{"formula": "HfZrO4", "sg": "Pc", "case": "Rh on Hf's site, net spin 0 μB at charge -3 and 1 μB at charge -4, in a metastable form at charge -3", "xc": "HISS", "remark": "it has rearranged away from the named sites; a lower electronic state was found; one charge is never the lowest (negative U); such barriers missed their lab check, and real ones can be far lower", "classical capture barrier from the configuration-coordinate curves (electron capture at charge -3) [eV]": 0.07, "Marcus capture barrier (electron capture at charge -3) [eV]": 0.06}